Simulation summary

| Compound | Case | Functional | Remark | Interatomic Hf-F distance in the activated complex (bond made by the reaction) [Å] | Interatomic F-H distance in the activated complex (bond made by the reaction) [Å] | Interatomic O-H distance in the activated complex (bond made by the reaction) [Å] | r‡(F-H), shorter of two cleaved bonds [Å] | F-H interatomic distance at the saddle point, longer of two bonds the reaction breaks [Å] | Lower limit of the imaginary vibrational frequency at the transition state [1/cm] |
|---|---|---|---|---|---|---|---|---|---|
| chlorinated monoclinic HfO<sub>2</sub>(-111) (2.3 terminal + 6.9 bridging Cl nm⁻²) | etch step *HfCl2 + *O + HF(g) + HF(g) → *HfCl2-F + *O-H + HF(g) (HF splitting its H-F bond over HfCl2 and O, with a second HF as the proton's relay), at a site where one Hf atom starts bonded to O at 1.98, O at 2.03, O at 2.06, O at 2.17, O at 2.31, Cl at 2.42, Cl at 2.73 Å, 1.31 nm² cell | r2SCAN+rVV10 | includes the strain of a crowded layer | 2.41 | 1.16 | 1.28 | 1.11 | 1.14 | 831 |